DFT results

CdCl2-type CoCl2, atomically thin sheet, 3-layer | rev-vdW-DF2 | cleavage energy: 0.25 J m-2
AgSb2F12 [P-1], sheet, 1 layer | r²SCAN+D3(BJ) | cleavage energy: 0.23 J m-2